DFT results

| crystal | symmetry | case | theory | remark | formation energy [eV per atom] |
|---|---|---|---|---|---|
| Ta3P4 | Immm | - | rev-vdW-DF2 | doubtful: it includes the strain energy of another functional's geometry | -0.68 |
| SnZrBr6 | C2/m | - | DFT (LDA) | - | -1.46 |
| ZrSn2S2Se4 | Cm | - | optPBE-vdW | - | -0.72 |
| Sc4Bi3Se | Cmmm | Immm chemical order, 42% hetero-pairs | DFT-PBEsol | - | -0.94 |